Formula	Case	Functional	Remark	Result
hydroxylated alpha-phase Al2O3 (0001) with 15.3 × 10¹⁴ bridging OH groups per cm²	Cl atom (in Cl2Ti; bonded to Ti; accepting an H bond from O; one of 2 alike) of the adsorbed product of the step O-H* + O-TiCl3* → (O)2TiCl2* + HCl (earlier: TiCl4 binds at O-H and loses Cl as HCl), adsorbed at an areal density of 0.73/nm²	PBEsol ΔSCF on r2SCAN+rVV10 geometries	its lab check passed, but had no case like this; the product may have lower forms	core-level Cl 2p3/2 binding energy (from the vacuum level of the adsorbate-free surface, calibrated to one measured line) 202.36 eV
bare (101) surface of anatase TiO2	Cl atom (bonded to H, and to Ti of the surface; donating an H bond to O) of intact adsorbed HCl, adsorbed at an areal density of 0.86/nm²	r2SCAN ΔSCF on r2SCAN+rVV10 geometries	its lab check passed, but had no case like this	core-level Cl 2p3/2 binding energy (from the vacuum level of the adsorbate-free surface, calibrated to one measured line) 205.62 eV
β-Si3N4(0001) with 6.0 NH2 and 6.0 NH per nm²	Cl atom (in a molecule with no bond to the surface; bonded to Cl; accepting an H bond from N) of intact adsorbed Cl2, coverage 0.67 per nm²	PBEsol ΔSCF on r2SCAN+rVV10 geometries	its lab check passed, but had no case like this; less sure, as electrons probably drifted into a level that the hole pulls down; a charge-transfer final state, so the main line may lie higher	core-level Cl 2p3/2 binding energy (from the vacuum level of the adsorbate-free surface, calibrated to one measured line) 203.49 eV
bare θ-TaN(0001), ending in Ta	Cl atom (in Cl2Mo; bonded to Mo) of reacted MoCl5 (split into Cl2Mo (on Ta) and 3 × Cl (on Ta)), coverage 1.12 per nm²	PBEsol ΔSCF on r2SCAN+rVV10 geometries	its lab check passed, but had no case like this; the surface is metastable, as it has a lower form; other products may be lower	core-level Cl 2p3/2 binding energy (from the Fermi level, calibrated to one measured line) 198.00 eV
bare Rh(111)	Cl atom (bonded to Mo, and to Rh of the surface; one of 2 alike) of intact adsorbed MoCl5, coverage 1.01 per nm²	r2SCAN ΔSCF on r2SCAN+rVV10 geometries	its lab check passed, but had no case like this; includes a rearrangement of the slab	core-level Cl 2p3/2 binding energy (from the Fermi level, calibrated to one measured line) 198.40 eV
pristine Pd(111)	Cl atom (in Cl3Si; bonded to Si; one of 2 alike) of reacted SiHCl3 (split into Cl3Si (on Pd) and H (on Pd)), adsorbed at an areal density of 0.95/nm²	PBEsol ΔSCF on r2SCAN+rVV10 geometries	its lab check passed, but had no case like this; other products may be lower	core-level Cl 2p3/2 binding energy (from the Fermi level, calibrated to one measured line) 198.26 eV
bare TiN(100)	Cl atom (in Cl3Ti; bonded to Ti, and to Ti of the surface; one of 3 alike) of the adsorbed product of the step TiCl4 → TiCl3* + Cl*, coverage 0.86 per nm²	r2SCAN ΔSCF on r2SCAN+rVV10 geometries	its lab check passed, but had no case like this; not fully relaxed in its magnetic state; the product may have lower forms	core-level Cl 2p3/2 binding energy (from the Fermi level, calibrated to one measured line) 199.22 eV
bare, unpassivated (001) surface of the C54 polymorph of TiSi2	Cl atom (bonded to W) of intact adsorbed WCl5, adsorbed at an areal density of 0.64/nm²	PBEsol ΔSCF on r2SCAN+rVV10 geometries	its lab check passed, but had no case like this; the thin slab distorts; the surface is metastable, as it has a lower form; at best metastable, as a reacted form is lower; a charge-transfer final state, so the main line may lie higher	core-level Cl 2p3/2 binding energy (from the Fermi level, calibrated to one measured line) 197.53 eV
hydroxylated monoclinic HfO2(001) surface (7.6 bridging OH/nm²)	Cl atom (in AlCl2; bonded to Al) of reacted AlCl3 (split into AlCl2 (on Hf and O) and Cl (on Hf)), adsorbed at an areal density of 0.95/nm²	r2SCAN ΔSCF on r2SCAN+rVV10 geometries	its lab check passed, but had no case like this; other products may be lower	core-level Cl 2p3/2 binding energy (from the vacuum level of the adsorbate-free surface, calibrated to one measured line) 203.50 eV
clean m-ZrO2(-111)	Cl atom (bonded to Mo; Cl-Mo 2.28 Å) of intact adsorbed MoOCl4, adsorbed at an areal density of 0.75/nm²	PBEsol ΔSCF on r2SCAN+rVV10 geometries	its lab check passed, but had no case like this; partly dissociated, with a bond stretched by over 18%	core-level Cl 2p3/2 binding energy (from the vacuum level of the adsorbate-free surface, calibrated to one measured line) 204.08 eV
bare bixbyite Y2O3(111)	Cl atom (bonded to 3 Y of the surface) of reacted HCl (split into Cl (on Y) and H (on O)), coverage 0.52 per nm²	HSE06 ΔSCF on r2SCAN+rVV10 geometries	its lab check passed, but had no case like this; other products may be lower	core-level Cl 2p3/2 binding energy (from the vacuum level of the adsorbate-free surface, calibrated to one measured line) 203.36 eV
pristine Ir(111)	Cl atom (in Cl3Mo; bonded to Mo, and to Ir of the surface; one of 2 alike) of the adsorbed product of the step MoCl4* → MoCl3* + Cl* (earlier: MoCl5 dissociates at its bond to Cl), adsorbed at an areal density of 0.98/nm²	PBEsol ΔSCF on r2SCAN+rVV10 geometries	its lab check passed, but had no case like this; the product may have lower forms	core-level Cl 2p3/2 binding energy (from the Fermi level, calibrated to one measured line) 198.52 eV
Si(100)-(2×1) slab with one OH at the same end of every dimer in a row and one H at the opposite end	Cl atom (bonded to Al; one of 2 alike) of intact adsorbed AlMeCl2, adsorbed at an areal density of 0.85/nm²	PBEsol ΔSCF on r2SCAN+rVV10 geometries	its lab check passed, but had no case like this; the surface is metastable, as it has a lower form	core-level Cl 2p3/2 binding energy (from the vacuum level of the adsorbate-free surface, calibrated to one measured line) 203.27 eV